Rb2Ba2Te3 (I213) by an optimally tuned hybrid with spin-orbit coupling → theoretical electronic band gap 3.4 eV
CaBi$_{2}$S$_{4}$ (I$\bar{4}$2d) by r²SCAN+rVV10 → net magnetization 0.0 μB/atom
LaAuSn (P$\bar{6}$2m) by r²SCAN → bulk modulus B 75 GPa
Ni2CoTeO6 (R3) by r²SCAN → formation energy from the elements -1.2 eV atom⁻¹
Rb2Ac3AsS4 (P63/mmc) by HSE → theoretical electronic band gap 1.8 eV
Li$_{5}$Mn$_{4}$O$_{10}$ (P1) by r²SCAN+U → formation energy from the elements -2.1 eV atom⁻¹
Cs3W5S10F3 (P-1) by r²SCAN+rVV10 → formation energy from the elements -1.4 eV atom⁻¹
Rb$_{2}$PtI$_{2}$Br$_{4}$ (I4/mmm) by r²SCAN+rVV10 → crystal density 5.15 g/cc, energy above the lowest-energy combination of other phases 9 meV per atom, cohesive energy 2.93 eV atom⁻¹
Ca$_{2}$PtGa (Amm2) by r²SCAN → formation energy from the elements -0.8 eV atom⁻¹
Mn$_{5}$O$_{9}$ (C2/m) by r²SCAN+U → average volume per atom 10 Å^3/atom
MgAu$_{6}$Sb (P4/mmm) by r²SCAN+rVV10 → energy above the lowest-energy combination of other phases 55 meV per atom, N(E$_{F}$) 0.26 per eV per atom
PoTe$_{2}$ (P$\bar{3}$m1) by r²SCAN+rVV10 → crystal density 7.26 g/cc, energy above the lowest-energy combination of other phases -13 meV per atom, cohesive energy 2.50 eV atom⁻¹
Ra$_{2}$CrWO$_{6}$ (P$\bar{6}$m2) by r²SCAN+U+rVV10 → formation energy from the elements -2.7 eV atom⁻¹
Mn$_{4}$AsCl$_{5}$ (P2/m) by r²SCAN+U+rVV10 → crystal density 2.77 g/cc
Mg$_{4}$FeH$_{6}$ (Cmmm) by HSE → theoretical lowest direct bandgap 1.58 eV
Ca$_{2}$Pt$_{2}$Cd (Immm) by r²SCAN → crystal density 8.71 g/cc, energy above the lowest-energy combination of other phases -25 meV per atom, N(E$_{F}$) 0.40 per eV per atom
LiMn$_{2}$AgAs$_{2}$ (P4$_{2}$22) by r²SCAN → formation energy from the elements -0.4 eV atom⁻¹
Ti$_{7}$Ni$_{16}$Si$_{6}$ (Fm$\bar{3}$m), compare: mixture by PBE against the same mixture → PBE decomposition energy E$_{d}$ (compound minus competing-phase mixture) 42 meV per atom
C14 WBe$_{2}$, ion: Be, by: vacancy by the learned potential PET-MAD (on structures that it relaxed and DFT didn't) → E$_{m}$ for Be vacancy migration (ML potential) 1.22 eV, 3D percolation barrier for beryllium vacancy hopping, computed with a machine-learning force field (MLFF) 1.22 eV
UHgP (P6$_{3}$/mmc) by GGA-PBE → crystal density 12.43 g/cc, energy above the lowest-energy combination of other phases 700 meV per atom, cohesive energy 3.27 eV atom⁻¹, N(E$_{F}$) 1.67 per eV per atom
CsCuHfTe$_{3}$ (Cmcm) by GGA-PBE → average volume per atom 33 Å^3/atom
Rb$_{3}$Cu$_{8}$Se$_{6}$ (C2/m) by GGA-PBE → formation energy from the elements -0.5 eV atom⁻¹
MgCdTe2 (R3m) by r²SCAN+rVV10 → crystal density 4.79 g/cc, energy above the lowest-energy combination of other phases 2 meV per atom, cohesive energy 2.81 eV atom⁻¹
CrNi$_{3}$ (I4/mmm) by r²SCAN → average volume per atom 11 Å^3/atom
layered double perovskite Cs$_{4}$Bi$_{2}$MnCl$_{12}$ by r²SCAN+rVV10 → formation energy from the elements -1.9 eV atom⁻¹
NiSbO$_{4}$ (I4$_{1}$md) by r²SCAN+U → maximum local magnetic moment 1.23 μB, saturation magnetization 0.18 T, unsigned degree of spin polarisation at E$_{F}$ 100 %, energy gain of the FM state over the most stable alternative spin configuration 67 meV per magnetic atom
Lu(OH)3 (P1) by r²SCAN+D4 → average volume per atom 10 Å^3/atom
WBrCl$_{2}$ (C2/m) by r²SCAN+U+rVV10 → formation energy from the elements -0.9 eV atom⁻¹
NaZn13-type BaCu$_{13}$ by r²SCAN+rVV10 → formation energy from the elements 0.0 eV atom⁻¹
gamma-dinickel orthosilicate by r²SCAN → net magnetization 0.0 μB/atom
In$_{4}$PbBi$_{5}$ (R3m) by r²SCAN → crystal density 7.33 g/cc, energy above the lowest-energy combination of other phases 27 meV per atom, cohesive energy 2.42 eV atom⁻¹, N(E$_{F}$) 0.12 per eV per atom
Cs$_{4}$Pb$_{3}$P$_{4}$S$_{15}$ (P1) by r²SCAN → net magnetization 0.0 μB/atom